Computed values

* Ag2ScBO4 in I-4, +3.6% shear strain between [100] and [001]: HSE06 theoretical energy band gap 2.36 eV